First-principles data

## Ta4Mo (R-3m), +0.75% uniaxial strain along [11-20]
r2SCAN meta-GGA results
lattice constant a: 4.617 Å
lattice constant c: 14.16 Å
density: 15.54 g/cm³
mean distance to the nearest neighbour: 2.768 Å
shortest distance from Ta to its first shell of neighbours: 2.744 Å
longest distance from Ta to its first shell of neighbours: 3.253 Å

## cadmium telluride CdTe (Pnma)
DFT (PBEsol) results
lattice constant a: 7.090 Å
lattice constant b: 4.746 Å
lattice constant c: 7.699 Å
density: 6.153 g/cm³
mean distance to the nearest neighbour: 2.802 Å
measured: CdTe (zinc blende, F-43m): density 5.8 g/cm³